Computed values

- polar orthorhombic (Pca21) HfO2 with Ag on 6.25% of the cation sites and compensating vacancies on 4.69% of the O sites, stress-free, one quasi-random Hf30Ag2O61 cell, single domain, axis 1 the long one and 3 along the polarization as counted from fluorite: r2SCAN+rVV10 (remark: not checked against measurements) piezoelectric strain coefficient d33,f of a laterally clamped film, along c -1.94 pm/V